CaSc3Zn4 (P4/mmm)
functional: r²SCAN
number of electrons in occupied 3d states per Sc atom: 2.2
centre of gravity of the occupied Sc 3d states with respect to the Fermi energy: -1.50 eV
number of electrons in occupied 3d states per Zn atom: 9.9
centre of gravity of the occupied Zn 3d states with respect to the Fermi energy: -7.24 eV